Calculated properties

According to DFT-PBEsol, the band of the in-plane vibration of H bonded to three Ru (mixed with the bend of CH bonded to two C and Ru; the lower in wavenumber of 2 such; 2 modes per cell) at the reacting site before the step C5H5* + H* → CpH (earlier: CpH dissociates at a bond to H) on Ru(0001) with no preadsorbed species (1.0 nm² cell) (remark: such values missed their lab check in r2SCAN+rVV10) has an intensity-weighted average harmonic wavenumber of 872 cm-1.

According to HSE06 at r2SCAN's lattice, a N–Zr defect pair (N_{O}–Zr_{Hf}) in ferroelectric orthorhombic HfO2 (charge +3, at a 3-fold site of O, C1 symmetry, local vibrational mode: the 2nd highest of 2, mainly a stretch of O-N) (remark: its lab check passed, but had no case like this; may lie within the host's longitudinal optical band) has a mode frequency (harmonic) of 912 cm-1.

At the rev-vdW-DF2 level, the band of the O-H stretch of OH bonded to Zr (one mode per cell) at the reacting site after the step Zr-O-H* + Hf(NMe2)4 → Zr-O-Hf(NMe2)3* + HNMe2 (earlier: ZrCl4 binds at O-H and loses Cl as HCl, then H2O replaces the grafted group's Cl with OH, releasing HCl (three times)) on hydroxylated (101) face of α-cristobalite SiO2 with 4.9 OH nm⁻² present as single silanols (1.6 nm² cell) (remark: such values missed their lab check in r2SCAN+rVV10; the product may have lower forms) shows a harmonic normal-mode frequency of 3726 cm-1.

At the rev-vdW-DF2 level, the band of the Si-Ge stretch of GeH3 bonded to Si (mixed with the motion of the slab's own bonds; one mode per cell) at the reacting site after the step GeH4(g) → GeH3* + H* (at the two atoms of one dimer (bare Si and bare Sn)) on clean Si(001)-(2×1) surface (2.4 nm² cell) (remark: the product may have lower forms; less sure, as it couples to atoms that were held) shows a harmonic normal-mode frequency of 390 cm-1.

According to DFT-PBEsol, the band of the rock of CH3 bonded to N (mixed with the N-C stretch of CH2 bonded to C and N; N-C stretch of CH3 bonded to N; the 2nd highest in wavenumber of 3 such; 6 modes per cell) at the reacting site after the step Hf(NEtMe)4 → Hf(NEtMe)3* + NEtMe* on β-Si3N4(0001) with no adsorbed species (1.5 nm² cell) (remark: such values missed their lab check in r2SCAN+rVV10; the product may have lower forms) has an intensity-weighted average harmonic wavenumber of 1121 cm-1.

According to r2SCAN+rVV10, the band of the Hf-Cl stretch of Cl bonded to Hf (the lower in wavenumber of 2 such; one mode per cell) at the reacting site after the step S-H* + HfCl4 → S-HfCl3* + HCl on dimerized Ge(100)-(2×1) slab with one Ge–SH and one Ge–H bond per dimer (all Ge–SH on the same side of the row) (1.3 nm² cell) (remark: the product may have lower forms) has a harmonic normal-mode frequency of 321 cm-1 and a harmonic vibrational frequency upon H-to-D isotopic substitution of 320 cm-1.

According to rev-vdW-DF2, the band of the C-H stretch of CH2 bonded to two C (the 3rd highest in wavenumber of 3 such; one mode per cell) at the reacting site after the step Ru(EtCp)2 → C14H17Ru* + H* (Ru(EtCp)2 dissociates at a C-H bond of an ethyl's CH3) on Ir(111), with a quarter layer of O in fcc hollows (2×2) (1.0 nm² cell) (remark: such values missed their lab check in r2SCAN+rVV10; the product may have lower forms) has a harmonic normal-mode frequency of 2736 cm-1.